Computed values

ferroelectric orthorhombic HfO2, La_Hf-Ta_Hf, charge -1, spin 1/2, about C1 symmetry, nucleus: Ta with 7 O at 1.94 to 2.26 Å, part of the defect and with the most spin by HSE06 (remark: transition-metal guests' couplings missed their lab check; much of the isotropic part may be the PAW potential's error; the PAW potential made test molecules' isotropic parts too large; the electron may be partly the host's own; the orbital term is left out, and may be large; the isotropic part lacks core polarization; in a test radical the isotropic part was over 25% off the all-electron value) => A_iso(¹⁸¹Ta) -435 MHz